Simulation summary

Formula & Symmetry & Method & Arithmetic mean of the Voigt and Reuss shear moduli [GPa] & VRH-averaged elastic modulus E [GPa] & Highest Γ-point phonon frequency of the simulation cell [cm^-1] & Voigt-Reuss-Hill Poisson ratio ν$_{VRH}$ & Polycrystalline P-wave velocity [km s⁻¹] & Polycrystalline transverse sound velocity [km s⁻¹] \\
\hline
Cu$_{2}$CdSnS$_{2}$Se$_{2}$ & C2 & DFT-PBEsol & 23.38 & 62.97 & 319.2 & 0.347 & 4.292 & 2.080 \\